Simulation summary

Calculations on a surface Hf atom (bonded to 6 O, and to O of the adsorbate; 1.6 Å below the adsorbate-free surface's top heavy atom) beside the adsorbed product of the step O-H* + O-Hf(OH)3* → (O)2Hf(OH)2* + H2O (earlier: HfCl4 binds at O-H and loses Cl as HCl, then H2O replaces the grafted group's Cl with OH, releasing HCl (three times)) on hydroxylated monoclinic HfO2(-111), with 2.3 terminal OH and 2.3 bridging OH per nm² (coverage 0.76 per nm²) with PBEsol ΔSCF on r2SCAN+rVV10 geometries (remark: its lab check passed, but had no case like this; the product may have lower forms; less sure for a transition metal in a compound) yield a core-level Hf 4f7/2 binding-energy shift (relative to the substrate's own line) of 0.28 eV.